Calculated properties

At the r²SCAN with HSE06 band edges level, Sb_Sn in Zn₂SnSiN₄ (Pmn2₁) (remark: further charges may be stable) shows a number of unpaired electrons in the +1 charge state of 0.00 and a number of unpaired electrons in the 0 charge state of 1.

According to HSE06 hybrid DFT, Si_P in cubic AlP has an emission FWHM at 300 K for electron capture in charge state 0 of 0.38 eV.

At the r2SCAN meta-GGA level, the Li₂Tm₃Ge₃(001) surface (Cmcm) (top layer TmGe, then Tm) shows a work function of 3.30 eV.

According to r²SCAN with HSE06 band edges, Baᵢ in Ba₂Si (Pnma) (remark: further charges may be stable) has a trap level Et − Ev (+/2+) of 0.29 eV, a trap depth Ec − Et (+/2+) of 0.01 eV, a trap level Et − Ev (0/+) of 0.30 eV and a trap depth Ec − Et (0/+) of 0.00 eV.

At the r²SCAN with HSE06 band edges level, Y_Sr in SrSeO₃ (P2₁/m) (growth conditions giving the lowest defect formation energy) shows a midgap formation energy of 0.84 eV.

At the r²SCAN with HSE06 band edges level, v_Ga in ordered GaAs₀.₇₅P₀.₂₅ (P4̄3m) (growth conditions giving the lowest defect formation energy) shows an energy of formation for net charge -3 with the electron chemical potential at the VBM of 4.95 eV.

At the HSE06 hybrid DFT level, C on N's site next to F on N's site in wurtzite GaN (P63mc) shows a total magnetisation (charge state +2) of 1 μ_B, a total magnetisation (charge state +1) of 0 μ_B and a total magnetisation (charge state -1) of 0 μ_B.

At the r2SCAN meta-GGA level, a randomly substituted solid solution of BaAl₂GeSi (I4/mmm) shows a mixing enthalpy ΔH_mix of -0.1 meV atom⁻¹, an alloy interaction parameter of -0.001 eV per shared site, a D_calc of 4.14 g/cm3 and a departure of the cell volume from Vegard's law (positive if larger) of 0.1 %.

At the r²SCAN+rVV10 with HSE06 band edges level, v_Mg in BaMg₂Sb₂ (P3̄m1) (growth conditions giving the lowest defect formation energy) shows a midgap formation energy of 1.39 eV.

At the r²SCAN with HSE06 band edges level, Cl on O's site in Sr2P6O17 (P21) (site 2a at 0.46 0.52 0.56, in the growth that favours it most) shows a midgap formation energy of 1.63 eV.

According to r²SCAN with HSE06 band edges, N_O in Ba₃P₆O₆N₈ (P3̄) has a number of unpaired electrons in the +1 charge state of 2, a number of unpaired electrons in the 0 charge state of 1 and a number of unpaired electrons in the -1 charge state of 0.00.

According to r2SCAN meta-GGA, the (100) surface of Ge3Se4 (C2/m) (ending in half a plane of Ge over 2 Se) has an outward relaxation of surface Ge atoms relative to the slab center of -0.02 Å.

At the r²SCAN with HSE06 band edges level, v_Si in ZnSiAsP (I2₁2₁2₁) (growth conditions giving the lowest defect formation energy) (remark: further charges may be stable) shows an energy of formation for net charge -4 with the electron chemical potential at the VBM of 8.45 eV.

According to r2SCAN meta-GGA, vacancy-mediated Ta diffusion on the Ti sublattice in TiO₂ (I4₁/amd) (anatase, q=-3) (remark: The r2SCAN search in 96 sites also met a path whose top is at only about 2.3 eV) has an energy barrier for migration along [1 0 0] of 2.76 eV, a highest solute-jump saddle-point energy Esp of 1.93 eV and a migration barrier ΔEm in all three dimensions (upper limit) of 3.18 eV.

According to r²SCAN with HSE06 band edges, Nb_Mo in Sr₃MoO₆ (P2₁/c) has a number of unpaired electrons in the +1 charge state of 0.00, a number of unpaired electrons in the 0 charge state of 1 and a number of unpaired electrons in the -1 charge state of 0.00.

According to r²SCAN with HSE06 band edges, Sn_As in Hf₂RhIrAs₂ (Pm) (1b lattice site, (x, y, z) = (0.62, 0.5, 0.38), growth limit where this defect forms most easily) has an energy of formation for net charge 0 with the electron chemical potential at the VBM of 0.44 eV and an energy of formation for net charge -1 with the electron chemical potential at the VBM of 0.45 eV.

At the r²SCAN with HSE06 band edges level, v_Ga in Ga₂SiSe (I4̄2d) shows a number of unpaired electrons in the +1 charge state of 0.00, a number of unpaired electrons in the -1 charge state of 0.00, a number of unpaired electrons in the -2 charge state of 1 and a number of unpaired electrons in the -3 charge state of 0.00.

At the r²SCAN+U level, the CaCoSi₂O₆(110) surface (C2/c) (top layer O (out of SiO₂), then SiO (out of SiO₂) and O) shows a surface energy per unit area of 1.04 J/m2.

At the r²SCAN with HSE06 band edges level, N on O's site in MgZn3O4 (Cm) (site 2a at 0.31 0 0.3, in the growth that favours it most) shows a midgap formation energy of 2.39 eV.

According to r2SCAN meta-GGA, the Cu₃VSe₄(100) surface (P4̄3m) (top layer half a layer of Cu, then 2 Se) has a surface energy per unit area of 0.49 J/m2.

According to r²SCAN with HSE06 band edges, S_O in hexagonal GeO₂ (growth conditions giving the lowest defect formation energy) (remark: further charges may be stable) has a midgap formation energy of 0.80 eV.

At the HSE06 hybrid DFT level, a C_As-Si_Ga pair in GaAs (remark: shallow levels aren't counted) shows an only stable charge state of 0 e.

According to PBE0, a S_O-v_Hf pair in monoclinic HfO₂ (remark: S_O–v_Hf can rearrange into a lower defect; v_Hf(-4) may not be converged) has a pair binding energy for (S_O–v_Hf)[4−] from S_O[0] + v_Hf[4−] (positive if bound) of 1.96 eV.

At the r2SCAN meta-GGA level, a Zn_In-v_P pair in InP shows a trap level Et − Ev (0/2+) of 0.21 eV.

At the HSE06 hybrid DFT level, C_O in PdSeO₃ (P2₁/m) (site multiplicity 2, Wyckoff letter e, coordinates 0.29 0.25 0.94) (remark: further charges may be stable) shows a trap level Et − Ev (−/0) of 1.88 eV and a trap depth Ec − Et (−/0) of 0.96 eV.

At the r2SCAN meta-GGA level, the LaNi₄Rh(010) surface (Cmmm) (top layer Ni, then 2 Ni and, on the other side, top layer LaRh, then Ni) shows an averaged surface energy E_surf of 1.73 J/m2 and a mean direction-averaged surface stress (tensile positive) of 1.7 N/m.

At the r2SCAN meta-GGA level, the B2 ScIr(100) surface (Pm3̄m) (top layer half a layer of Ir, then Sc) shows an outward relaxation of surface Ir atoms relative to the slab center of -0.30 Å.

According to HSE06 hybrid DFT, the Cu₂CdGeSe₃S(010) surface (Cm) (top layer CdGeSeS, then CuSe, from the bulk band edges) has an E_vac − E_CBM of 4.53 eV.

According to PBE0, Al on Zr's site next to Si on Zr's site in monoclinic ZrO2 (P21/c) (remark: the host may rearrange around Al_Zr–Si_Zr(+2); the host may rearrange around Al_Zr(+1)) has a pair binding energy for (Al_Zr–Si_Zr)[2+] from Al_Zr[+] + Si_Zr[+] (positive if bound) of 0.74 eV.

At the r²SCAN+rVV10 with HSE06 band edges level, Tm_Mo in MoSeS (P3̄m1) (growth conditions giving the lowest defect formation energy) (remark: further charges may be stable) shows an energy of formation for net charge +1 with the electron chemical potential at the VBM of 3.92 eV, an energy of formation for net charge 0 with the electron chemical potential at the VBM of 3.44 eV and an energy of formation for net charge -1 with the electron chemical potential at the VBM of 3.72 eV.

At the r²SCAN with HSE06 band edges level, v_Cu in CuGa₃As₂Se₂ (P4̄m2) shows a trap level Et − Ev (−/0) of 0.05 eV and a trap depth Ec − Et (−/0) of 0.92 eV.

According to HSE06 hybrid DFT, v_O in Bi₂ScGaO₆ (P2₁/c) (site multiplicity 4, Wyckoff letter e, coordinates 0.15 0.19 0.45) (remark: further charges may be stable) has a trap level Et − Ev (2−/2+) of 2.61 eV and a trap depth Ec − Et (2−/2+) of 1.32 eV.